Simulation summary

Within DFT-HSE06, a P substitutional on Zr in ordered Hf0.5Zr0.5O2 [Cmmm] (remark: the host's gap may be too narrow; this method missed its lab check) is found to have a (+/-) charge transition level above the VBM of 3.59 eV and a (+/-) charge transition level below the CBM of 1.72 eV.

the gas-phase dissociation SnEtCl3 → SnCl3 + C2H5 was studied in B2GP-PLYP-D3(BJ)//ωB97X-D3(BJ) (remark: not checked against measurements), where its BDE at 0 K equals 2.76 eV.